Computed values

trigonal Ag3IBr2 [P-3m1], neutral Ag vacancy (next to 6 Br), 24-atom cell by GGA-PBE (remark: doubtful) => net spin magnetization integrated over the cell 0.290 μB, largest atomic spin magnetic moment 0.026 μB
Na6Cl5Br [C2/m], neutral Na vacancy (next to 1 Br and 5 Cl), 36-atom cell by GGA-PBEsol => net spin magnetization integrated over the cell 0.994 μB, largest atomic spin magnetic moment 0.230 μB
rhombohedral SrTiO3 (strontium titanium oxide) [R3m], vanadium at the Ti position, 14.3% V by GGA-PBEsol (remark: doubtful) => net spin magnetization integrated over the cell 0.997 μB
rhombohedral CdSnO3 (cadmium tin oxide) [R32], neutral Sn vacancy, 30-atom cell by BLYP => net spin magnetization integrated over the cell 3.999 μB, largest atomic spin magnetic moment 0.447 μB
monoclinic Y2ScAlN4 (yttrium scandium aluminum nitride) [P2/m], neutral Al vacancy, 32-atom cell by RPBE (remark: doubtful: the moment doesn't fit the electron count, so bands are partly filled on this k-mesh) => net spin magnetization integrated over the cell 2.285 μB, largest atomic spin magnetic moment 0.371 μB
tetragonal BaTiO3 [P4mm], neutral Ba vacancy, 30-atom cell by r2SCAN meta-GGA (remark: doubtful) => net spin magnetization integrated over the cell 2 μB
monoclinic Ge2Sn3SiN8 [Pm], In at the Sn position (site 2 of 3), 1 in 6 by revPBE (remark: doubtful) => net spin magnetization integrated over the cell 0.953 μB
monoclinic ordered Ga0.4Al0.6P [Cm], neutral P vacancy (site 4 of 5), 30-atom cell by r2SCAN meta-GGA => net spin magnetization integrated over the cell 0.998 μB, largest atomic spin magnetic moment 0.218 μB
BiSbTe3, Si at the Bi position in a sheet, 12.5% Si by GGA-PBEsol (remark: doubtful) => net spin magnetization integrated over the cell 0.424 μB, largest atomic spin magnetic moment 0.053 μB
HfSnS4 [P-3m1], Nb substituting for Hf, 1 in 4 by vdW-DF-cx (remark: doubtful) => net spin magnetization integrated over the cell 0.939 μB, largest atomic spin magnetic moment 0.540 μB
rhombohedral ordered PbS0.5Se0.5 [R-3m], neutral Pb-on-Se antisite defect, 52-atom cell by GGA-PBE (remark: doubtful) => net spin magnetization integrated over the cell 0.212 μB, largest atomic spin magnetic moment 0.040 μB
hexagonal ordered InTe0.5Se0.5 [P63mc], Sn at the In position (next to 1 In and 3 Se), 1 in 16 by optB88-vdW (remark: doubtful: the moment doesn't fit the electron count, so bands are partly filled on this k-mesh) => net spin magnetization integrated over the cell 0.553 μB, largest atomic spin magnetic moment 0.101 μB
B4 MgSe, neutral Cu interstitial, 36-atom cell by HSE06 hybrid DFT (remark: doubtful) => net spin magnetization integrated over the cell 1 μB
trigonal MoSSe [P3m1], vanadium at the Mo position (site 3 of 4), 25% V by r2SCAN meta-GGA => net spin magnetization integrated over the cell 0.953 μB, largest atomic spin magnetic moment 0.958 μB
layered Li2MnO3 [C2/m], P substituting for O (site 2 of 2), 1 in 18 by LDA+U => net spin magnetization integrated over the cell 1 μB, largest atomic spin magnetic moment 3.087 μB
HfSi2N4 [Pm], Ga substituting for Si (site 4 of 4), 25% Ga by mBJ => net spin magnetization integrated over the cell 1 μB, largest atomic spin magnetic moment 0.483 μB
tetragonal perovskite PbTiO3, Bi at the Pb position, 12.5% Bi by GGA-PBE (remark: doubtful) => net spin magnetization integrated over the cell 0.000 μB, largest atomic spin magnetic moment 0.000 μB
wurtzite GaP [P63mc], neutral Ga vacancy, 36-atom cell by revPBE+D3(BJ) => net spin magnetization integrated over the cell 1 μB, largest atomic spin magnetic moment 0.310 μB
triclinic ordered W0.5Mo0.5Se2 [P-1], Sb at the Mo position, 1 in 4 by r2SCAN+rVV10 (remark: doubtful) => net spin magnetization integrated over the cell 1 μB
cubic Mg2SiO4 [Fd-3m], Ga at the Si position, 25% Ga by vdW-DF-C09 => net spin magnetization integrated over the cell 1 μB, largest atomic spin magnetic moment 0.155 μB
In3GaSe2S2 [P3m1], Zn substituting for Ga, under -3% of biaxial strain in the (0001) plane, 1 in 4 by PBE+D3(BJ) (remark: doubtful: the moment doesn't fit the electron count, so bands are partly filled on this k-mesh) => net spin magnetization integrated over the cell 0.555 μB, largest atomic spin magnetic moment 0.029 μB
tetragonal ordered Ga0.6Al0.4N [I-4m2], Pb at the Ga position (site 2 of 2), 1 in 15 by GGA-PBE (remark: doubtful: the moment doesn't fit the electron count, so bands are partly filled on this k-mesh) => net spin magnetization integrated over the cell 0.781 μB, largest atomic spin magnetic moment 0.107 μB
trigonal GaAl5As6 (gallium aluminum arsenide) [P3m1], neutral Ga vacancy, 48-atom cell by GGA-PBE (remark: doubtful: the moment doesn't fit the electron count, so bands are partly filled on this k-mesh) => net spin magnetization integrated over the cell 0.835 μB, largest atomic spin magnetic moment 0.158 μB
trigonal TiMoN2 (titanium molybdenum nitride) [P3m1], O at the N position (site 2 of 4), 6.25% O by r2SCAN meta-GGA (remark: doubtful) => net spin magnetization integrated over the cell 2.673 μB, largest atomic spin magnetic moment 0.461 μB